Computed values

compound, symmetry, method, bulk modulus [GPa]
trigonal BaMg3GeBiI, #164, r²SCAN+rVV10, 27
trigonal Mn13Ge2I24, #163, r²SCAN+U+rVV10, 21
orthorhombic NbTaC, #29, r2SCAN, 265
triclinic Ni3Na2O7, #2, PBEsol, 79